Simulation summary

| compound | space group | case | theory | Burgers vector magnitude of the slip [Å] |
|---|---|---|---|---|
| intermetallic RuTi | Pm-3m | shear displacement by [001] across the (100) plane | DFT-r2SCAN | 3.066 |
| NiGa | Pm-3m | slip by 1/2[11-1] on (112) | DFT-r2SCAN | 2.492 |
| silicon carbide | P63mc | 1/3[1-100](0001) slip, 6H polytype, glide-set plane, electron-doped to a carrier density of 10×10²⁰ cm⁻³ | DFT-r2SCAN | 1.777 |
| aluminum antimonide | F-43m | 1/2[110](001) slip, cut between adjacent atomic planes with a spacing of 1.54 Å | DFT-r2SCAN | 4.368 |
| ZnS | P63mc | slip by 1/3[-12-10] on (10-10), between atomic planes 1.10 Å apart, between its closer planes | DFT-r2SCAN | 3.807 |
| NiSi | Pnma | slip by [100] on (010), between atomic planes 1.67 Å apart, axes b < a < c | DFT-r2SCAN | 5.111 |
| zinc oxide | P63mc | 1/3[1-100](0001) slip, glide set, p = 10×10²⁰ cm⁻³ | DFT-r2SCAN | 1.868 |
| hafnium nitride | Fm-3m | 1/2[1-10](110) slip, 2% biaxial compressive strain in the plane | DFT-r2SCAN | 3.136 |
| vanadium | Im-3m | 1/2[1-11](110) slip | DFT-r2SCAN | 2.583 |
| intermetallic AuSn | P63/mmc | 1/3[2-1-10](01-11) slip, cut between adjacent atomic planes with a spacing of 1.30 Å | DFT-r2SCAN | 4.354 |
| copper | Fm-3m | 1/6[11-2](111) slip, ε_xx = ε_yy = +2%, with x and y in the plane | DFT-r2SCAN | 1.489 |
| nickel monoaluminide | Pm-3m | shear displacement by [001] across the (110) plane | DFT-r2SCAN | 2.864 |
| boron nitride | F-43m | 1/2[1-10](111) slip, shuffle plane, 3% compression along the slip-plane normal, work done against that constant stress included | DFT-r2SCAN | 2.552 |
| ruthenium monosilicide | Pm-3m | 1/2[1-11](110) slip | DFT-r2SCAN | 2.523 |
| indium phosphide | P63mc | 1/3[-1-123](11-22) slip, cut between adjacent atomic planes with a spacing of 1.33 Å | DFT-r2SCAN | 8.015 |
| gallium nitride | P63mc | 1/3[1-100](0001) slip, glide set, p = 2×10²⁰ cm⁻³ | DFT-r2SCAN | 1.838 |
| intermetallic IrAl | Pm-3m | shear displacement by [001] across the (100) plane | DFT-r2SCAN | 2.994 |
| zinc selenide | F-43m | 1/2[1-10](111) slip, shuffle plane, 3% compression along the slip-plane normal, work done against that constant stress included | DFT-r2SCAN | 4.007 |
| indium | I4/mmm | 1/2[1-1-1](110) slip | DFT-r2SCAN | 3.398 |
| tantalum phosphide | I41md | shear displacement by [1-10] across the (112) plane, cut between adjacent atomic planes with a spacing of 1.81 Å | DFT-r2SCAN | 4.700 |
| beryllium oxide | P63mc | 1/3[-12-10](10-10) slip, cut between adjacent atomic planes with a spacing of 1.55 Å | DFT-r2SCAN | 2.691 |
| niobium | Im-3m | 1/2[1-11](110) slip, 3% out-of-plane tensile strain, with work against the resulting constant stress counted in the energy | DFT-r2SCAN | 2.861 |
| Zr | P63/mmc | slip by 1/3[-12-10] on (10-11) | DFT-r2SCAN | 3.245 |
| intermetallic Cu3Pt | Pm-3m | 1/2[1-10](111) slip, cut between adjacent atomic planes with a spacing of 2.13 Å | DFT-r2SCAN | 2.605 |